| formula | system | functional | remark | C 1s binding energy shift with respect to the average in the interior of defect-free 4H-SiC [eV] | initial-state C 1s CLS vs. the mean line of the defect-free 4H-SiC interior [eV] | C 1s binding energy shift due to final-state effects, relative to the average inside the 4H-SiC with the defect absent [eV] |
|---|---|---|---|---|---|---|
| SiO2 on the polar faces of 4H-SiC | C atom (bonded to 3 Si at 1.86 to 1.95 Å and 1 P at 1.89 Å; bonded to the added P; 1.4 Å into the 4H-SiC from the interface at the Si face (0001) of 4H-SiC) at a Si dangling bond (backed by three C) with P in place of the Si (charge 0; 0.6 Å into the 4H-SiC from the interface at the Si face (0001) of 4H-SiC) in a stack | PBEsol ΔSCF on HSE06 geometries | atoms' shifts narrowly missed their lab check; one small model of the interface | 0.48 | 0.53 | -0.05 |